BiAc2O2 in No. 64, temperature: 300, bands: hse06 by Boltzmann transport at a constant relaxation time (r2SCAN's bands fitted to HSE06's, with spin-orbit coupling) → Seebeck coefficient without doping at 300 K 233 μV/K
MgSeO4 in Cmcm by HSEsol → net magnetic moment 0.00 μB per atom
TiHgO3 in No. 148, (10-17)-oriented surface by r2SCAN → surface energy 0.61 J/m²
RbCrVO3F3 in P21/m by r2SCAN+U (remark: the magnetic order is undecided) → net magnetic moment 0.33 μB per atom